Computed values

Task: estimate the r²SCAN result for Mg5Hg2Ga (I4/mcm).
Answer: total magnetic moment per atom 0.0 Bohr magnetons per atom